Calculated properties

| Compound | Space group | Case | Method | Remark | Result |
|---|---|---|---|---|---|
| WMoSi4 | C2/m | (110) surface, 11.8 Å film | GGA-PBEsol | - | DOS near EF (about ±0.2 eV) 0.440 states/eV per atom |
| Ta2NbGe6 | - | (001) film, about 14 Å thick ({0001} on the underlying hexagonal axes), with W for the outermost Ta | rev-vdW-DF2 | - | DOS near EF (about ±0.2 eV) 0.538 states/eV per atom |
| (001) FeB-type TiSi surface | Pnma | slab thickness = 12.5 Å | GGA-PBEsol | - | DOS near EF (about ±0.2 eV) 0.801 states/eV per atom |
| ordered Sn0.5Si1.5GeC | P3m1 | - | GGA-PBE | - | DOS near EF (about ±0.2 eV) 0.121 states/eV per atom; modulus of rigidity (Hill average) 56.33 GPa; Hill Young's modulus EH 140.4 GPa; C11 154.6 GPa; C12 64.22 GPa; C13 39.30 GPa |
| (100) ordered Ni2Ge0.5Si0.5 surface | Pmn2_1 | slab thickness = 3.7 Å | DFT-LDA | - | DOS near EF (about ±0.2 eV) 0.988 states/eV per atom |
| (100) CeNi2B2C surface | I4/mmm | slab thickness = 5.4 Å | rev-vdW-DF2 | - | DOS near EF (about ±0.2 eV) 1.289 states/eV per atom; spin polarisation near the Fermi level 47.98 %; maximum site-projected spin moment 0.819 μB |
| (010) ordered Zr0.5Ti0.5WN surface | Amm2 | slab thickness = 10.6 Å | GGA-PBE | doubtful: the cells may differ in a second way, such as a distortion that only some of them made, so their differences needn't come from the stated change | DOS near EF (about ±0.2 eV) 0.635 states/eV per atom |
| (10-10) NaHg2 surface | P6/mmm | slab thickness = 9.0 Å | revPBE | - | DOS near EF (about ±0.2 eV) 0.287 states/eV per atom |
| Ti3N2 | R-3c | (0001) surface, 7.2 Å film | r²SCAN | - | DOS near EF (about ±0.2 eV) 0.742 states/eV per atom |
| (010) MnP-type ZrTe surface | - | slab thickness = 9.3 Å | DFT-LDA | - | DOS near EF (about ±0.2 eV) 0.719 states/eV per atom |
| Nb | Im-3m | - | GGA-PBE | - | DOS near EF (about ±0.2 eV) 1.473 states/eV per atom; Fermi velocity averaged over the Fermi surface 5.745 10⁵ m/s |
| (10-10) hcp Cd surface | - | slab thickness = 7.6 Å | WC | doubtful | DOS near EF (about ±0.2 eV) 0.411 states/eV per atom |
| (110) Ta2ReRu surface | Fm-3m | slab thickness = 9.0 Å | GGA-PBE | - | DOS near EF (about ±0.2 eV) 0.696 states/eV per atom |
| (100) ZrPtGe2 surface | Pmn2_1 | slab thickness = 4.1 Å | PW91 | - | DOS near EF (about ±0.2 eV) 0.512 states/eV per atom |
| HfSi2 | - | (001) film, about 9 Å thick, with Zr for the outermost Hf | GGA-PBEsol | - | DOS near EF (about ±0.2 eV) 0.349 states/eV per atom |
| (001) Mo surface | Im-3m | slab thickness = 7.9 Å | r²SCAN | - | DOS near EF (about ±0.2 eV) 1.366 states/eV per atom |
| HfTi2V2N5 | Immm | - | GGA-PBEsol | - | DOS near EF (about ±0.2 eV) 0.625 states/eV per atom |
| (100) NiAl5 surface | C2/m | slab thickness = 13.3 Å | GGA-PBE | - | DOS near EF (about ±0.2 eV) 0.455 states/eV per atom |
| Fe2CoNi | P4/mmm | - | GGA-PBE | - | DOS near EF (about ±0.2 eV) 1.125 states/eV per atom; Fermi velocity averaged over the Fermi surface 2.462 10⁵ m/s; spin polarisation near the Fermi level -74.83 %; maximum site-projected spin moment 2.649 μB |
| Heusler Co2MnGa | Fm-3m | (110) surface, 6.1 Å film | GGA-PBE | doubtful | DOS near EF (about ±0.2 eV) 0.971 states/eV per atom |
| (010) HfZrCN surface | P2_1/m | slab thickness = 9.7 Å | GGA-PBE | - | DOS near EF (about ±0.2 eV) 0.371 states/eV per atom |
| (010) W2Ag surface | Fmmm | slab thickness = 11.1 Å | GGA-PBE | - | DOS near EF (about ±0.2 eV) 0.743 states/eV per atom |
| (100) LiMnAs surface | P4/nmm | slab thickness = 9.6 Å | GGA-PBEsol | not the ground state | DOS near EF (about ±0.2 eV) 0.494 states/eV per atom; spin polarisation near the Fermi level -7.28 %; maximum site-projected spin moment 2.843 μB |
| VWN2 | Imm2 | (100) surface, 8.4 Å film | r²SCAN | - | DOS near EF (about ±0.2 eV) 0.368 states/eV per atom |